Computed values

amorphous In-Ga-Zn oxide (In:Ga:Zn = 3:2:1), O atom (bonded to 2 In and 1 Ga; 2.47 Å from the defect) at an O vacancy (charge +2; the missing O was bonded to 3 In and 1 Ga; nearest metals In at 2.1 Å, In at 2.5 Å, In at 2.5 Å, Ga at 2.8 Å and Ga at 3.7 Å) by r2SCAN (remark: such values missed their lab check; a learned potential made the glass) => ¹⁷O NMR quadrupolar coupling parameter C_Q 5.84 MHz, ηQ 0.36
reaction ScCp2* → Sc(cyclo[CCHCHCHCH])(Cp)* + H* on Al/Sc-terminated Al3Sc(111) by harmonic transition-state theory on r2SCAN+rVV10//rev-vdW-DF2 (remark: the same calculation in rev-vdW-DF2 missed its lab check on barriers) => log10(k1/s⁻¹), forward step, T = 200 °C 5.9, log10(k1/s⁻¹), forward step, T = 300 °C 7.2, log10(k1/s⁻¹), forward step, T = 400 °C 8.0, log10(k_rev/s⁻¹) at 300 °C, per site at unit coverages 1.8